- *CH₃CH(CH₃)NC(CH₃)NC(CH₂)CH₃ → *CH₃CH(CH₃)NC(CH₃)NC(CH)CH₃ + *H on the Co/Si-terminated CoSi(100) facet: harmonic transition-state theory on RPBE//rev-vdW-DF2 log10 of the forward rate constant in s⁻¹ (200 °C) -1.8, log10 of the forward rate constant in s⁻¹ (300 °C) 0.7, log10 of the forward rate constant in s⁻¹ (400 °C) 2.5, log10 of the backward rate constant in s⁻¹ (300 °C, per site at unit coverages) 13.1